## Rh interstitial in a-W39Si23N38, relaxed from the largest voids, site-averaged
r²SCAN results
remark: not checked against measurements; a learned potential made the glass; the glass settled further at some sites
solution energy with respect to elemental bulk Rh: -0.24 eV

## OSG (SiCOH) with a Si-CH2-Si to Si-O-Si ratio of 1:3 (Si32C16O48H32 cell), one Ne atom, min.-energy site, 1 cell, d(center–nearest atom) = 2.73 Å in pristine glass, min. contact d(Ne···H) = 2.74 Å
r2SCAN+rVV10 results
remark: not checked against measurements; the glass is a bond-switching model
E(host + dissolved gas) − E(host) − E(free gas): -0.14 eV
vibrational zero-point contribution to the solution energy E_sol: 0.01 eV